DFT results

compound	space group	case	theory	remark	only stable charge state [e]
zinc-blende GaAs	F-43m	Mg on Ga's site next to S on As's site	hybrid DFT (HSE06)	shallow levels aren't counted	0
silicon	-	defect pair of substitutional N and substitutional In	hybrid DFT (HSE06)	shallow levels aren't counted	0
wurtzite ZnO	P63mc	Ga on Zn's site next to Ga on Zn's site	hybrid DFT (HSE06)	shallow levels aren't counted	2